Within SevenNet-0 (machine-learned potential), La4Ni4Ge2AsP (Imm2) is found to have an isotropic shear modulus μ (Hill approximation) of 24.77 GPa, a polycrystalline Young's modulus (Hill) of 68.33 GPa, a Γ-point frequency of the computational cell's topmost phonon branch of 263.0 cm^-1, an energy relative to the composition-weighted average of La₂Ni₂GeAs and La₂Ni₂GeP in their P6̄m2 forms of -2.123 meV atom⁻¹, a polycrystalline Poisson's ratio ν (Hill average) of 0.380 and a longitudinal sound speed in the polycrystalline material of 4.282 km s⁻¹.
A (001) film of YScSb2 (about 8 Å thick ({110} on the underlying cubic axes), with Bi for the outermost Sb) was studied in HSEsol (remark: doubtful: this k-mesh is coarse for a metal), where its work function equals 4.02 eV.